When the gas-phase reaction NbBr5 + N2H4 → Nb(NH2NH)Br4 + HBr is calculated with CCSD(T)//ωB97X-D3(BJ) (remark: the same calculation in ωB97M-V missed its lab check on transition metals' reaction enthalpies), the enthalpy of reaction at 298 K is -46.0 kJ/mol. When a surface O atom (bonded to Cl of the adsorbate; accepting an H bond from O; 1.5 Å above the adsorbate-free surface's top heavy atom) beside reacted ClF3 (split into ClF2O (with O from the slab, on In) and F (on In)) on amorphous InGaZnO4 with 6.9 OH per nm² (coverage 0.86 per nm²) is calculated with r2SCAN ΔSCF on r2SCAN+rVV10 geometries (remark: its lab check passed, but had no case like this; one small patch, and a learned potential made the glass; the surface is metastable, as it has a lower form; other products may be lower; less sure, as electrons probably drifted into a level that the hole pulls down), the O 1s core-level binding energy (CLBE, from the surface's pre-adsorption vacuum level, aligned to one measured peak) is 537.20 eV, the O 1s chemical shift referenced to the substrate's own O 1s line is 2.65 eV and the O 1s core-level shift from the substrate line (final-state part only) is 0.95 eV. When O vacancy in amorphous In–Zn–O with a cation ratio In:Zn of 5:1 (sample #7, 174 atoms) is calculated with DD-PBE0 (remark: a learned potential made the glass; not checked against measurements; the highest saddle's energy is only estimated; corrected for the glass's own relaxation), the long-range migration barrier from the lowest-energy site, charge state +2 is 0.85 eV. We ran ωB97M-V//ωB97X-D3(BJ) on the gas-phase dissociative ionization e⁻ + SiMe(NCO) → SiMe⁺ + NCO + 2 e⁻ (remark: not checked against measurements) and found that its 0 K thermochemical threshold energy is 11.65 eV. We ran r2SCAN+rVV10 on wurtzite-type AlN containing 8.33 at.% substitutional arsenic on an anion basis (monodomain state, Al48N44As4 cell at its equilibrium lattice parameters) and found that its clamped-ion piezoelectric coefficient e33 is -0.45 C/m², its ionic contribution to the piezoelectric coefficient e33 is 1.84 C/m² and its clamped-ion elastic modulus C33 is 441 GPa. We ran HSE06 (relaxed in HSE06) on one added water molecule (whole or as two hydroxyls) in amorphous In-Ga oxide (In:Ga = 1:2) (at a site beside a void where it rests at charge 0 as two hydroxyls, with O bonded to Ga at 1.97 Å, In at 2.20 Å, In at 2.64 Å, and O bonded to Ga at 1.90 Å, Ga at 1.97 Å) (remark: a learned potential made the glass; not checked against measurements, and a related check on crystals missed; one site in one model) and found that its reaction energy for dissociation of the molecule into two hydroxyls is -1.24 eV. We ran HSE06 hybrid DFT on missing O atom near the interface of amorphous HfO2 with amorphous InGaZn4O7 (2.9 Å into the amorphous InGaZn4O7 from interface 2, total charge 0, reaction: the O vacancy + H2 → 2 H on its cations) (remark: one path at one site in one model; not checked against measurements) and found that its reverse reaction barrier is 1.53 eV. When an In atom (with a share of the trapped electrons; neighbours O at 2.11, 2.14 and 2.15 Å; nearest metal Zn at 2.59 Å; 2.41 Å from the defect) at interstitial H (charge -1; as a hydroxyl; nearest metals In at 2.4 Å, Zn at 2.5 Å, Zn at 2.6 Å, Zn at 2.8 Å and Zn at 2.9 Å) in amorphous In-Zn-O with In:Zn = 1:3 is calculated with r2SCAN meta-GGA (remark: a learned potential made the glass; it may ionize in a larger cell; metals trap two of the electrons, and in HSE06 such forms are almost never as stable as charge +1; includes a lasting rearrangement of the glass), the gain ΔNs in sphere-integrated s-state occupation, referenced to the same atom in the defect-free system is 0.20. We ran r2SCAN+rVV10 on initially clean amorphous Al2O3 with 0.9 O atoms per nm² each replaced by 2 F (surface unit cell of 1.11 nm²) (remark: a rebuilt layer, which a real surface needn't reach; from a provisional projection; one patch of a glass that a learned potential made; the slab may be too thin) and found that its ICOHP(F-Al), mean for added F bonded to 2 Al is -4.94 eV and its mean ICOBI per F–Al bond, added F with 2 Al neighbours is 0.37. When a Zr atom (in C8H25N4Zr; bonded to 4 N, and to O of the surface) of reacted Zr(NMe2)4 (turned into C8H25N4Zr (with H from the slab, on O)) on α-quartz SiO2(0001) surface at a geminal hydroxyl coverage of 9.7 nm⁻² (surface concentration Γ = 0.70 nm⁻²) is calculated with r2SCAN ΔSCF on r2SCAN+rVV10 geometries (remark: not checked against measurements; other products may be lower; less sure for a transition metal in a compound), the core-level Zr 3d5/2 binding-energy shift (relative to Zr bonded to 4 N in gaseous Zr(NMe2)4) is 0.38 eV, the initial-state part of the Zr 3d5/2 shift (relative to Zr bonded to 4 N in gaseous Zr(NMe2)4) is 0.97 eV and the final-state (screening) part of the Zr 3d5/2 shift (relative to Zr bonded to 4 N in gaseous Zr(NMe2)4) is -0.59 eV. We ran DD-RSH-CAM on interstitial Mg in ZrO2 (space group P42/nmc) (remark: a lower state may be missing; this method missed its lab check) and found that its (2+/+) CTL above the VBM is 5.83 eV and its (2+/+) CTL below the CBM is 0.83 eV. When Ga-doped Si3Ge (P-4m2, 3.12% of Ge sites substituted, 3.8×10²⁰ cm⁻³) (neutral dopants arranged periodically in an ordered alloy, fixed undoped r2SCAN cell, without spin-orbit interaction) is calculated with r2SCAN meta-GGA (remark: not checked against measurements), the free holes per dopant is 1. We ran DFT (PBEsol) on the band of the bend of SiH bonded to three Si (4 modes per cell) at the reacting site after the step O-H* + MoO2Cl2 → O-MoO2Cl* + HCl on dimerized Si(100)-(2×1) slab with one Si–OH and one Si–H bond per dimer (all Si–OH on the same side of the row) (1.2 nm² supercell) (remark: not checked against measurements; the product may have lower forms) and found that its surface-normal component of the infrared intensity per cell is 0.2 km/mol. When the reaction P=O + HF → P(F)-OH of one molecule with one P=O bond in PSG with a cation fraction P/(P + Si) of 1/9 (model Si32P4O74) (at one 1.45 Å bond picked for a low transition state, with the attacked P bonded to 4 O, and the double bond's O to 1 P, in the product) is calculated with r2SCAN+rVV10 (remark: the glass is a bond-switching model), the distance from the attacked P to the double bond's O is 1.59 Å, the distance between the attacked P and the F of the molecule is 1.71 Å, the interatomic distance between the reacting molecule's F and the migrating H is 2.02 Å and the distance from the double bond's O to the transferred H is 0.97 Å. When the elementary step *NH3 + *O → *NH2 + *OH on the Si-terminated (011) surface of PtSi (b < a < c setting) is calculated with r2SCAN+rVV10//rev-vdW-DF2 (remark: not checked against measurements; the surface itself rearranges), the reaction energy relative to isolated adsorbed species, without coadsorbate interactions is -1.12 eV. We ran transition-state theory on optB88-vdW//r2SCAN+rVV10 on HfCl4 adsorbed on a full inhibitor layer of (dimethylamino)trimethylsilane (bound by SiMe3(NMe2) → SiC5H14N* + ½ H2; 2.0 per nm²) on clean Mo(110) surface (A = 1.54 nm², P = 10 Pa) (remark: not checked against measurements; it binds more strongly between the inhibitors; with estimated vibrations) and found that its log10(θ) at adsorption-desorption equilibrium for the intact molecule, 250 °C, reactions ignored is -8.1. We ran r2SCAN+rVV10 on the reaction Si-N + HCl → Si-Cl + H-N of one molecule with one Si-N bond in non-crystalline SiOCN with 11 atom % H (represented by Si40O40N18C10H14) (one typical 1.74 Å bond, attacked Si coordination: 3 O + 1 N, leaving N coordination: 1 H + 2 Si, angles to the bond at that N: 107°, 139°) (remark: barely checked against measurements; the glass is a bond-switching model; probably about 0.2 eV too low, to judge by coupled cluster on molecules; the attacked bond doesn't fully break) and found that its saddle-point energy (isolated molecule + pristine glass taken as zero) is 1.43 eV and its transition-state energy above the molecule's lowest state beside the bond is 1.94 eV. We ran r2SCAN + spin-orbit coupling + Boltzmann transport with a constant relaxation time on Ca5Au3 (space group I4/mcm) (r2SCAN structure) (remark: the same calculation in r2SCAN missed its lab check on Hall coefficients for a constant mean free path; a component's sign depends on the scattering that is assumed) and found that its ordinary RH at 295 K (H ∥ a, low-field limit, negative if electron-like) is -12.7 ×10⁻¹⁰ m³/C, its low-field ordinary Hall coefficient RH at 295 K for B ∥ c is -1.15 ×10⁻¹⁰ m³/C and its orientationally averaged weak-field ordinary Hall coefficient at 295 K is -8.87 ×10⁻¹⁰ m³/C. We ran DD-RSH-CAM on substitutional cerium on the hafnium site in HfO2 (space group Pca2_1) (remark: less sure for a partly filled d or f shell; not checked against measurements) and found that its (0/−) CTL above the VBM is 4.32 eV and its (0/−) CTL below the CBM is 2.78 eV. We ran r2SCAN+rVV10 on CH2F2 on the bare TiN(100) surface (intact molecule, surface coverage 0.86 nm^-2) (remark: the program warned about an electronic state) and found that its E_def,surf is 0.02 eV, its distortion energy of the adsorbate, E_dist,ads is 0.01 eV, its adsorbate-slab interaction energy, excluding deformation energies is -0.54 eV, its nonlocal dispersion component of E_ads is -0.22 eV, its zero-point energy change upon adsorption (ΔZPE) is 0.03 eV and its harmonic wavenumber of the highest-frequency adsorbate mode is 3149 cm-1. When the aqueous conversion of [VOCl2(OH)(H2O)2] (distorted octahedral, singlet) to [VOCl2(OH)(H2O)] (square pyramidal, singlet) (balanced by liquid water) is calculated with r2SCAN-D4/SMD//B3LYP-D4 with no outer waters (remark: not checked against measurements), the standard free energy change ΔG° at 25 °C is 7.7 kJ/mol. When SiN(g) + e⁻ → Si⁻(g) + N(g) (parent molecule: silicon mononitride) is calculated with CCSD(T)//ωB97X-D3(BJ) (remark: not checked against measurements), the 0 K thermochemical threshold energy is 2.91 eV. We ran rev-vdW-DF2//r2SCAN+rVV10 on the reaction N-H* + Mo(MeCp)(CO)2(NO) → N-Mo(CO)2(NO)* + MeCpH (Mo(MeCp)(CO)2(NO) = dicarbonyl(methylcyclopentadienyl)(nitrosyl)molybdenum) at a full inhibitor layer of acetylacetone (enol) (bound by Hacac + NH2* → C5H7O2* + NH3; 3.4 per nm²), less one molecule per cell, on amorphous Si3N4 with 4.3 NH2 and 4.3 NH per nm² (1.16 nm² cell) (remark: not checked against measurements; an unconfirmed saddle; its edge-sharing tetrahedra may be unusually reactive; one patch of a glass that a learned potential made; the slab has a lower form) and found that its ETS − E(separated reactants) is 1.93 eV, its energy barrier with respect to the adsorbed state is 2.66 eV and its increase in TS energy caused by the inhibitor, relative to the uninhibited surface, each at its best site is 1.20 eV. We ran r2SCAN+rVV10//rev-vdW-DF2 on the reaction Al(CH3CH(CH2)CH3)2(Cp)* → Al(CH3CH(CH2)CH3)2* + (Cp)* on Al-terminated Al3Ti(110) (remark: this method puts whole depositions too far uphill) and found that its reaction energy relative to isolated adsorbed species, without coadsorbate interactions is -0.82 eV.